Simulation summary

HSEsol gives HfMoS3Te (P3m1) a calculated band gap of 0.0 eV. r²SCAN predicts that AlH4Na (Cmcm) has a highest Γ-point phonon frequency of the simulation cell of 1873 cm-1. MACE-MPA-0 (machine-learned potential) predicts that Br4Na2Sn (Cmmm) has a bulk elastic modulus of 12 GPa. SevenNet-0 (machine-learned potential) predicts that Co2MnAl (P4/mmm) has a bulk elastic modulus of 190 GPa.